DFT results

## W2Ge3 in No. 12
EV93 results
density of states N(E) averaged over approximately E_F ± 0.2 eV: 0.415 states/eV per atom

## AlB2-type TaB2 in No. 191, constrained to the MoB2 lattice
AM05 results
density of states N(E) averaged over approximately E_F ± 0.2 eV: 0.320 states/eV per atom
Fermi-surface average of v_F: 9.119 10⁵ m/s

## Hg2Sn2TeSSe2 in No. 8
r2SCAN-L results
density of states N(E) averaged over approximately E_F ± 0.2 eV: 0.216 states/eV per atom

## PbSiC2 in No. 160, constrained to the GeSiC2 lattice
r2SCAN+rVV10 results
density of states N(E) averaged over approximately E_F ± 0.2 eV: 0.318 states/eV per atom

## TiAg2Al in P4/mmm
r2SCAN results
density of states N(E) averaged over approximately E_F ± 0.2 eV: 0.479 states/eV per atom
Fermi-surface average of v_F: 6.164 10⁵ m/s
shear modulus (VRH average): 48.11 GPa
modulus of elasticity (Hill average): 126.6 GPa
C11: 166.9 GPa
C13: 99.64 GPa

## Ca4AgSnN2 in No. 38, -1.2% uniaxial deformation along [001]
PBEsol results
density of states N(E) averaged over approximately E_F ± 0.2 eV: 0.291 states/eV per atom
energy relative to the unstrained structure: 0.670 meV/atom
uniaxial stress σ (positive in tension): -0.843 GPa

## ScZrP2 in No. 166, under uniaxial strain of +2.4% in the [0001] direction, other dimensions fixed
r2SCAN results
density of states N(E) averaged over approximately E_F ± 0.2 eV: 0.384 states/eV per atom
Fermi-surface average of v_F: 6.274 10⁵ m/s
energy relative to the unstrained structure: 6.236 meV/atom
uniaxial stress σ (positive in tension): 4.543 GPa

## HfTaAl in No. 194, constrained to the TiTaAl lattice
mBEEF results
density of states N(E) averaged over approximately E_F ± 0.2 eV: 0.359 states/eV per atom

## In4N2PSb in Amm2
TM results
density of states N(E) averaged over approximately E_F ± 0.2 eV: 0.161 states/eV per atom

## Ti2ZrSe2Te4 in No. 156, +1.6% biaxial strain parallel to (0001), zero out-of-plane strain
r2SCAN+rVV10 results
density of states N(E) averaged over approximately E_F ± 0.2 eV: 0.526 states/eV per atom
energy relative to the unstrained structure: 5.298 meV/atom
mean in-plane stress (negative in compression): 1.862 GPa

## PdTe5 in No. 12, -2% equibiaxial strain in (001)
v2-sregTM results
density of states N(E) averaged over approximately E_F ± 0.2 eV: 0.188 states/eV per atom

## Co3AuAl4 in P3m1
HSE12 results
density of states N(E) averaged over approximately E_F ± 0.2 eV: 0.243 states/eV per atom
electron spin polarization in an energy window around E_F: 21.52 %
highest spin moment of any atom: 2.185 μB